According to r2SCAN, a Mg3PbCs4I12(01-12) slab (space group R-3m, #166) has a surface energy γ of 0.09 J m-2. According to HSE06, ReBi3SrNa2O13 (space group P-3, #147) has a calculated energy gap of 2.69 eV. At the HSE06 level, Bi2W2O9 (space group Pbcn) shows a calculated direct gap Eg^dir of 3.80 eV, a volumetric mass density of 8.62 g/cm3 and an E_hull (compound itself excluded from the hull) of -1 meV per atom. At the r2SCAN level, the (10-1) surface of FeNiSi2 (space group P21) shows a surface energy γ of 1.80 J m-2. At the HSE06+D3 level, GaHgGeI (space group Pmma, #51) shows a net magnetization of 0.00 Bohr magnetons per atom. According to r2SCAN, a ReW7Si4(0 0 1) slab (space group P4/mmm, #123) (remark: on the second side of (001), with the saddle 0.53 eV below the gas) has a r2SCAN H2O(g) dissociative chemisorption barrier of 0.00 eV. According to PBEsol, a Hf2Sb(0 0 1) slab (space group P4/nmm, #129) has an E_vac − EF of 3.35 eV. At the r2SCAN level, PtIr2MgGe2 (space group Pnma, #62) shows an atomic volume of 15.8 Å³/atom. According to HSE06+D3, AgCuBeSiTe4 (space group I-4) has a heat of formation of -0.18 eV atom⁻¹. According to r2SCAN, TaLiTeO6 (space group P4_2nm, #102) has a bulk modulus of 147 GPa. According to r2SCAN, a NiFe3Zr2(0 1 1) slab (space group Pmma, #51) has a surface energy γ of 2.25 J m-2. According to r2SCAN+U+rVV10, a CuLiO2(0 0 1) slab (space group I4_1/amd, #141) has a surface energy γ of 0.43 J m-2.